First-principles data

According to DFT-LDA, lanthanum aluminate (LaAlO<sub>3</sub>) (space group I4/mcm, No. 140) (remark: doubtful: it includes the strain energy of another functional's geometry) has a heat of formation of -3.6 eV atom⁻¹. In experiments on LaAlO3 (perovskite, R-3c), the formation enthalpy is -1801.6 kJ/mol (298 K). According to revPBE, TaVNbTe6 (space group Cm) (remark: doubtful: it includes the strain energy of another functional's geometry) has a heat of formation of -0.4 eV atom⁻¹. According to AM05, ordered Hf<sub>0.6</sub>Zr<sub>0.4</sub>N (space group Immm, No. 71) (remark: doubtful: it includes the strain energy of another functional's geometry) has a heat of formation of -1.8 eV atom⁻¹. According to r2SCAN meta-GGA, Co<sub>3</sub>Ge<sub>2</sub>SeS (space group R3m, No. 160) (remark: doubtful: it includes the strain energy of another functional's geometry) has a heat of formation of -0.1 eV atom⁻¹. According to DFT (PBE), ordered MgS<sub>0.75</sub>Te<sub>0.25</sub> (space group Amm2, No. 38) has a heat of formation of -1.2 eV atom⁻¹. At the RPBE level, LiB2C4 (space group Amm2) (remark: doubtful: it includes the strain energy of another functional's geometry) shows a heat of formation of -0.1 eV atom⁻¹. At the revPBE level, AlB<sub>3</sub>N<sub>4</sub> (space group P-43m, No. 215) shows a heat of formation of -0.8 eV atom⁻¹. At the r²SCAN+D3(BJ) level, a 2D slab of ordered Sb<sub>2</sub>Se<sub>1.5</sub>Te<sub>1.5</sub> (space group Pm, No. 6) (1-layer) (remark: doubtful: it includes the strain energy of another functional's geometry) shows a heat of formation of -0.1 eV atom⁻¹. According to DFT-LDA, BPS2O2 (space group C2) has a heat of formation of -1.4 eV atom⁻¹. At the PBE+D3(BJ) level, a 2D slab of CdI2-type platinum diselenide (1-layer) shows a heat of formation of -0.2 eV atom⁻¹. At the r2SCAN meta-GGA level, Al<sub>2</sub>In<sub>2</sub>AsSb<sub>3</sub> (space group Cmm2, No. 35) shows a heat of formation of -0.3 eV atom⁻¹. According to LAK, Ga<sub>3</sub>As<sub>2</sub>Sb (space group P3m1, No. 156) (remark: doubtful: it includes the strain energy of another functional's geometry) has a heat of formation of -0.4 eV atom⁻¹. According to PET-OMat-S (machine-learned potential), Zr<sub>3</sub>GeSi<sub>2</sub>N<sub>8</sub> (space group Pm, No. 6) has a heat of formation of -1.0 eV atom⁻¹. At the r²SCAN+rVV10 level, ordered AlTe<sub>0.5</sub>Se<sub>0.5</sub> (space group R3m, No. 160) (remark: doubtful: it includes the strain energy of another functional's geometry) shows a heat of formation of -0.6 eV atom⁻¹. According to r2SCAN meta-GGA, Ti<sub>3</sub>VO<sub>8</sub> (space group Cm, No. 8) (remark: doubtful: it includes the strain energy of another functional's geometry) has a heat of formation of -3.1 eV atom⁻¹. At the DFT (PBE) level, NaLiI<sub>6</sub>O<sub>16</sub> (space group P-4, No. 81) shows a heat of formation of -0.6 eV atom⁻¹. According to MACE-MPA-0 (machine-learned potential), HfNb<sub>5</sub>N<sub>6</sub> (space group P-6m2, No. 187) has a heat of formation of -1.2 eV atom⁻¹. According to DFT (PBEsol), CsTiBr3 (space group P63/mmc) has a heat of formation of -1.6 eV atom⁻¹. According to r²SCAN+rVV10, a 2D slab of ordered GeSe<sub>0.5</sub>Te<sub>0.5</sub> (space group Pmc2<sub>1</sub>, No. 26) (1-layer) has a heat of formation of 0.0 eV atom⁻¹. According to DFT-LDA, a 2D slab of ordered Sb<sub>2</sub>S<sub>1.5</sub>Se<sub>1.5</sub> (space group Pmn2<sub>1</sub>, No. 31) (1-layer) (remark: doubtful: it includes the strain energy of another functional's geometry) has a heat of formation of -0.2 eV atom⁻¹. At the DFT (PBE) level, Cd2SiGeAs4 (space group I-4) shows a heat of formation of -0.1 eV atom⁻¹. At the DFT (PBE) level, palmierite-type Ba<sub>3</sub>Nb<sub>2</sub>O<sub>8</sub> shows a heat of formation of -3.0 eV atom⁻¹. According to MACE-MPA-0+D3(BJ) (machine-learned potential), Bi4I3Br (space group Cm) has a heat of formation of -0.6 eV atom⁻¹. According to vdW-DF2, Mg₂AgCuAs₂ (space group P4̄m2) (remark: doubtful: it includes the strain energy of another functional's geometry) has a heat of formation of -0.2 eV atom⁻¹.